compound & space group & theory & result \\
\hline
MgNi4Sb & F-43m & r2SCAN & EFG Vzz (Mg) 0.00 ×10²¹ V/m²; EFG Vzz (Ni) -4.60 ×10²¹ V/m²; (Vxx − Vyy)/Vzz at the Ni site 0.00; absolute value of the nuclear quadrupole coupling constant of nickel 18.0 MHz; highest nuclear quadrupole resonance frequency of nickel 9.00 MHz; EFG Vzz (Sb) 0.00 ×10²¹ V/m² \\
Ba2Au7In & P-4m2 & r2SCAN & EFG Vzz (Ba) 3.57 ×10²¹ V/m²; (Vxx − Vyy)/Vzz at the Ba site 0.68; absolute value of the nuclear quadrupole coupling constant of barium 20.4 MHz; highest nuclear quadrupole resonance frequency of barium 10.9 MHz; EFG Vzz (In) -7.08 ×10²¹ V/m²; (Vxx − Vyy)/Vzz at the In site 0.00 \\
SrCu4BiP2 & P4/mmm & r2SCAN & EFG Vzz (P) 3.53 ×10²¹ V/m²; (Vxx − Vyy)/Vzz at the P site 0.00 \\
CsCaScBr6 & P312 & r²SCAN+rVV10 & EFG Vzz (Cs) -4.53 ×10²¹ V/m²; (Vxx − Vyy)/Vzz at the Cs site 0.00; absolute value of the nuclear quadrupole coupling constant of cesium 0.375 MHz; highest nuclear quadrupole resonance frequency of cesium 0.080 MHz; EFG Vzz (Ca) 0.46 ×10²¹ V/m²; (Vxx − Vyy)/Vzz at the Ca site 0.00 \\
Rb2UO2Cl4·2H2O & P-1 & r2SCAN & EFG Vzz (Rb) 3.01 ×10²¹ V/m²; (Vxx − Vyy)/Vzz at the Rb site 0.43; absolute value of the nuclear quadrupole coupling constant of rubidium 9.73 MHz; highest nuclear quadrupole resonance frequency of rubidium 5.01 MHz; EFG Vzz (U) 72.9 ×10²¹ V/m²; (Vxx − Vyy)/Vzz at the U site 0.05 \\
NaAgMnBr6 & P312 & r²SCAN+U+rVV10 & EFG Vzz (Na) -0.111 ×10²¹ V/m²; (Vxx − Vyy)/Vzz at the Na site 0.00; absolute value of the nuclear quadrupole coupling constant of sodium 0.278 MHz; highest nuclear quadrupole resonance frequency of sodium 0.139 MHz; EFG Vzz (Ag) 0.53 ×10²¹ V/m²; (Vxx − Vyy)/Vzz at the Ag site 0.00 \\
BaCu3F9 & Amm2 & r2SCAN & EFG Vzz (Ba) 3.45 ×10²¹ V/m²; (Vxx − Vyy)/Vzz at the Ba site 0.77; absolute value of the nuclear quadrupole coupling constant of barium 19.7 MHz; highest nuclear quadrupole resonance frequency of barium 10.8 MHz \\
Sc3CuAl3Ge2 & P-62m & r2SCAN & EFG Vzz (Sc) 0.56 ×10²¹ V/m²; (Vxx − Vyy)/Vzz at the Sc site 0.56; absolute value of the nuclear quadrupole coupling constant of scandium 2.97 MHz; highest nuclear quadrupole resonance frequency of scandium 0.616 MHz; EFG Vzz (Cu) -1.77 ×10²¹ V/m²; (Vxx − Vyy)/Vzz at the Cu site 0.00 \\
SrRh2Zn3 & P6/mmm & r2SCAN & EFG Vzz (Zn) 7.60 ×10²¹ V/m²; (Vxx − Vyy)/Vzz at the Zn site 0.14; absolute value of the nuclear quadrupole coupling constant of zinc 22.4 MHz; highest nuclear quadrupole resonance frequency of zinc 6.70 MHz \\
davidlloydite (Zn3(AsO4)2·4H2O) & - & r2SCAN & EFG Vzz (As) 3.74 ×10²¹ V/m²; (Vxx − Vyy)/Vzz at the As site 0.44; absolute value of the nuclear quadrupole coupling constant of arsenic 28.1 MHz; highest nuclear quadrupole resonance frequency of arsenic 14.5 MHz \\
C10H7BrN2O2 & P-1 & r²SCAN+rVV10 & EFG Vzz (Br) 72.3 ×10²¹ V/m²; (Vxx − Vyy)/Vzz at the Br site 0.09; absolute value of the nuclear quadrupole coupling constant of bromine 540 MHz; highest nuclear quadrupole resonance frequency of bromine 270 MHz \\
ScMnPd2 & P4/mmm & r2SCAN & EFG Vzz (Sc) -1.03 ×10²¹ V/m²; (Vxx − Vyy)/Vzz at the Sc site 0.00; absolute value of the nuclear quadrupole coupling constant of scandium 5.49 MHz; highest nuclear quadrupole resonance frequency of scandium 1.18 MHz; EFG Vzz (Mn) -1.94 ×10²¹ V/m²; (Vxx − Vyy)/Vzz at the Mn site 0.00 \\
pyrochlore Sn2Nb2O7 & - & r2SCAN & EFG Vzz (Sn) -24.2 ×10²¹ V/m²; (Vxx − Vyy)/Vzz at the Sn site 0.00; EFG Vzz (Nb) 0.46 ×10²¹ V/m²; (Vxx − Vyy)/Vzz at the Nb site 0.00; absolute value of the nuclear quadrupole coupling constant of niobium 3.54 MHz; highest nuclear quadrupole resonance frequency of niobium 0.591 MHz \\
MgZn & Cmcm & r2SCAN & EFG Vzz (Mg) -0.20 ×10²¹ V/m²; (Vxx − Vyy)/Vzz at the Mg site 0.16; absolute value of the nuclear quadrupole coupling constant of magnesium 0.964 MHz; highest nuclear quadrupole resonance frequency of magnesium 0.288 MHz; EFG Vzz (Zn) 4.83 ×10²¹ V/m²; (Vxx − Vyy)/Vzz at the Zn site 0.44 \\
LiAgPd2F8 & Cmmm & r2SCAN & EFG Vzz (Li) -0.048 ×10²¹ V/m²; (Vxx − Vyy)/Vzz at the Li site 0.08; absolute value of the nuclear quadrupole coupling constant of lithium 0.047 MHz; highest nuclear quadrupole resonance frequency of lithium 0.023 MHz; EFG Vzz (Ag) 1.19 ×10²¹ V/m²; (Vxx − Vyy)/Vzz at the Ag site 0.64 \\
Mn2FeAl & Pmm2 & r2SCAN & EFG Vzz (Fe) -0.88 ×10²¹ V/m²; (Vxx − Vyy)/Vzz at the Fe site 0.77; EFG Vzz (Al) 0.55 ×10²¹ V/m²; (Vxx − Vyy)/Vzz at the Al site 0.56; absolute value of the nuclear quadrupole coupling constant of aluminum 1.96 MHz; highest nuclear quadrupole resonance frequency of aluminum 0.559 MHz \\
Ca3Pt8Ge & R3m & r2SCAN & EFG Vzz (Ge) -9.63 ×10²¹ V/m²; (Vxx − Vyy)/Vzz at the Ge site 0.00; absolute value of the nuclear quadrupole coupling constant of germanium 45.7 MHz; highest nuclear quadrupole resonance frequency of germanium 7.61 MHz \\
PbSnVCl6 & P-31c & r²SCAN+U+rVV10 & EFG Vzz (Pb) 8.44 ×10²¹ V/m²; (Vxx − Vyy)/Vzz at the Pb site 0.00; EFG Vzz (Sn) 1.06 ×10²¹ V/m²; (Vxx − Vyy)/Vzz at the Sn site 0.00; EFG Vzz (V) 0.019 ×10²¹ V/m²; (Vxx − Vyy)/Vzz at the V site 0.00 \\
C11H8AgN3O3S & P-1 & r²SCAN+rVV10 & EFG Vzz (Ag) 20.1 ×10²¹ V/m²; (Vxx − Vyy)/Vzz at the Ag site 0.17; EFG Vzz (S) 1.91 ×10²¹ V/m²; (Vxx − Vyy)/Vzz at the S site 0.46; absolute value of the nuclear quadrupole coupling constant of sulfur 3.20 MHz; highest nuclear quadrupole resonance frequency of sulfur 1.66 MHz \\
Ti3BiTe & P21/m & r2SCAN & EFG Vzz (Bi) -7.30 ×10²¹ V/m²; (Vxx − Vyy)/Vzz at the Bi site 0.52; absolute value of the nuclear quadrupole coupling constant of bismuth 74.5 MHz; highest nuclear quadrupole resonance frequency of bismuth 12.1 MHz; EFG Vzz (Te) 4.64 ×10²¹ V/m²; (Vxx − Vyy)/Vzz at the Te site 0.28 \\
CaBiTaO6 & P-31c & r2SCAN & EFG Vzz (Ca) 0.40 ×10²¹ V/m²; (Vxx − Vyy)/Vzz at the Ca site 0.00; absolute value of the nuclear quadrupole coupling constant of calcium 0.390 MHz; highest nuclear quadrupole resonance frequency of calcium 0.084 MHz; EFG Vzz (Bi) 10.1 ×10²¹ V/m²; (Vxx − Vyy)/Vzz at the Bi site 0.00 \\
Zr8VSn2 & Immm & r2SCAN & EFG Vzz (V) 5.30 ×10²¹ V/m²; (Vxx − Vyy)/Vzz at the V site 0.90; absolute value of the nuclear quadrupole coupling constant of vanadium 6.66 MHz; highest nuclear quadrupole resonance frequency of vanadium 1.30 MHz; EFG Vzz (Sn) 4.77 ×10²¹ V/m²; (Vxx − Vyy)/Vzz at the Sn site 0.59 \\
MgPtF6 & R-3 & r2SCAN & EFG Vzz (Mg) -0.22 ×10²¹ V/m²; (Vxx − Vyy)/Vzz at the Mg site 0.00; absolute value of the nuclear quadrupole coupling constant of magnesium 1.06 MHz; highest nuclear quadrupole resonance frequency of magnesium 0.318 MHz; EFG Vzz (F) 22.0 ×10²¹ V/m²; (Vxx − Vyy)/Vzz at the F site 0.13 \\
CaPt3As & I4mm & r2SCAN & EFG Vzz (Ca) 1.54 ×10²¹ V/m²; (Vxx − Vyy)/Vzz at the Ca site 0.00; absolute value of the nuclear quadrupole coupling constant of calcium 1.52 MHz; highest nuclear quadrupole resonance frequency of calcium 0.325 MHz; EFG Vzz (As) -6.80 ×10²¹ V/m²; (Vxx − Vyy)/Vzz at the As site 0.00 \\
PbInSeI & R3m & r²SCAN+rVV10 & EFG Vzz (Pb) 2.46 ×10²¹ V/m²; (Vxx − Vyy)/Vzz at the Pb site 0.00; EFG Vzz (In) -2.20 ×10²¹ V/m²; (Vxx − Vyy)/Vzz at the In site 0.00; absolute value of the nuclear quadrupole coupling constant of indium 41.1 MHz; highest nuclear quadrupole resonance frequency of indium 6.85 MHz \\
Sr2FeScO5 & Cmc21 & r²SCAN+U & EFG Vzz (Fe) 4.03 ×10²¹ V/m²; (Vxx − Vyy)/Vzz at the Fe site 0.04; EFG Vzz (Sc) -4.13 ×10²¹ V/m²; (Vxx − Vyy)/Vzz at the Sc site 0.49; absolute value of the nuclear quadrupole coupling constant of scandium 22.0 MHz; highest nuclear quadrupole resonance frequency of scandium 4.60 MHz \\
CaCu9Ag2 & R-3m & r2SCAN & EFG Vzz (Ca) 1.57 ×10²¹ V/m²; (Vxx − Vyy)/Vzz at the Ca site 0.00; absolute value of the nuclear quadrupole coupling constant of calcium 1.55 MHz; highest nuclear quadrupole resonance frequency of calcium 0.332 MHz; EFG Vzz (Ag) 1.16 ×10²¹ V/m²; (Vxx − Vyy)/Vzz at the Ag site 0.00 \\
NiIrS4 & P21/c & r2SCAN & EFG Vzz (Ni) 2.63 ×10²¹ V/m²; (Vxx − Vyy)/Vzz at the Ni site 0.80; absolute value of the nuclear quadrupole coupling constant of nickel 10.3 MHz; highest nuclear quadrupole resonance frequency of nickel 5.68 MHz \\
La6Ge2Sb3Te & C2/m & r²SCAN+rVV10 & EFG Vzz (Ge) 1.46 ×10²¹ V/m²; (Vxx − Vyy)/Vzz at the Ge site 0.99; absolute value of the nuclear quadrupole coupling constant of germanium 6.91 MHz; highest nuclear quadrupole resonance frequency of germanium 1.05 MHz; EFG Vzz (Te) -1.29 ×10²¹ V/m²; (Vxx − Vyy)/Vzz at the Te site 0.69 \\
SrLaZn4 & Imm2 & r2SCAN & EFG Vzz (Sr) -2.60 ×10²¹ V/m²; (Vxx − Vyy)/Vzz at the Sr site 0.13; absolute value of the nuclear quadrupole coupling constant of strontium 19.2 MHz; highest nuclear quadrupole resonance frequency of strontium 3.19 MHz; EFG Vzz (La) -6.13 ×10²¹ V/m²; (Vxx − Vyy)/Vzz at the La site 0.92 \\
YICl2 & C2/m & r²SCAN+rVV10 & EFG Vzz (Y) -2.04 ×10²¹ V/m²; (Vxx − Vyy)/Vzz at the Y site 0.03; EFG Vzz (I) -14.5 ×10²¹ V/m²; (Vxx − Vyy)/Vzz at the I site 0.09; absolute value of the nuclear quadrupole coupling constant of iodine 241 MHz; highest nuclear quadrupole resonance frequency of iodine 72.0 MHz \\
CaMnCuAs2 & I-4m2 & r2SCAN & EFG Vzz (Ca) 0.48 ×10²¹ V/m²; (Vxx − Vyy)/Vzz at the Ca site 0.00; absolute value of the nuclear quadrupole coupling constant of calcium 0.472 MHz; highest nuclear quadrupole resonance frequency of calcium 0.101 MHz; EFG Vzz (Mn) 1.66 ×10²¹ V/m²; (Vxx − Vyy)/Vzz at the Mn site 0.00 \\